Calculated properties

Q: What does PBEsol give for TiSi3C4 (space group #156)?
A: The density is 3.412 g/cm³, the average nearest-neighbor distance is 1.900 angstrom, the a is 3.134 angstrom, the c is 10.30 angstrom and the mean bond length between the Ti site and its 4 nearest neighbours is 1.991 angstrom.